DFT results

We ran r²SCAN on an H atom (neighbours Zn at 1.58 Å (which has 3 O), Zn at 1.75 Å (3 O); nearest O at 2.56 and 2.75 Å) at interstitial H (charge -1; as H on metal; nearest metals Zn at 1.6 Å, Zn at 1.8 Å, Ga at 3.2 Å, Ga at 3.4 Å and Zn at 3.5 Å) in gallium zinc oxide (amorphous, 1 Ga per 2 Zn) (remark: such values missed their lab check, which had only other elements; a learned potential made the glass; usually not the lowest form at this charge; includes a lasting rearrangement of the glass) and found that its quadrupole coupling C_Q of ²H is 0.072 MHz and its field-gradient asymmetry η is 0.31.
We ran HSE06 on r2SCAN geometries on an H atom (of a hydroxyl; nearest O at 0.970 and 1.94 Å; its O has In at 2.18 Å (which has 5 O), In at 2.21 Å (5 O)) at interstitial H (charge -1; as a hydroxyl; nearest metals Ga at 2.3 Å, In at 2.5 Å, In at 2.5 Å, In at 2.8 Å and Ga at 3.1 Å) in indium gallium oxide (amorphous, 1 In per 2 Ga) (remark: such values missed their lab check, which had only other elements; a learned potential made the glass; metals trap two of the electrons, and in HSE06 such forms are almost never as stable as charge +1; includes a lasting rearrangement of the glass) and found that its quadrupole coupling C_Q of ²H is 0.276 MHz and its field-gradient asymmetry η is 0.11.